DFT results

Compound & Symmetry & Method & Theoretical band gap [eV] \\
\hline
IrNi & Pm-3m & vdW-DF2 & 0.00 \\